- corundum (aluminum oxide), Hf-Ca pair (Hf_Al–Ca_Al), charge -2: DFT (r2SCAN) (remark: such values missed their lab check, which had only other elements) Al 2p binding energy shift relative to defect-free bulk in the initial-state approximation (single atom 2.8 Å from the defect centre) -1.24 eV, Al 2p binding energy shift relative to defect-free bulk in the initial-state approximation (single atom 3.0 Å from the defect centre) -0.87 eV, Al 2p binding energy shift relative to defect-free bulk in the initial-state approximation (single atom 3.7 Å from the defect centre) -2.42 eV